DFT results

DFT (LDA) predicts that Ca$_3$MgAg$_2$ (space group P4/mmm, tetragonal) has a near-Fermi-level density of states (DOS, window half-width ≈ 0.4 eV) of 0.743 states/eV per atom.
MS1 gives LaAgSi (space group Cmcm, orthorhombic) a near-Fermi-level density of states (DOS, window half-width ≈ 0.4 eV) of 0.427 states/eV per atom.